Calculated properties

With r²SCAN+rVV10, we obtain for KBa<sub>3</sub>LaIn<sub>4</sub>Bi<sub>5</sub> in Pc, monoclinic a mean formation energy of a set of vacancies of 0.49 eV.
Calculations on ordered NiGe<sub>0.75</sub>Si<sub>0.25</sub> in P2<sub>1</sub>/m, monoclinic with DFT (r2SCAN) yield a mean formation energy of a set of vacancies of 1.16 eV.